{"compound": "BaMn2SnSb", "space_group": "No. 129", "method": "r2SCAN meta-GGA", "formation enthalpy [eV/atom]": -0.55}
{"compound": "Ti3Tc3Ge2Si", "space_group": "No. 189", "method": "r2SCAN meta-GGA", "formation enthalpy [eV/atom]": -0.81}
{"compound": "W3Mo3C4", "space_group": "P-6m2", "method": "r2SCAN meta-GGA", "formation enthalpy [eV/atom]": 0.01}
{"compound": "HgNi(CN)2", "space_group": "No. 5", "method": "r²SCAN+rVV10", "formation enthalpy [eV/atom]": 0.44}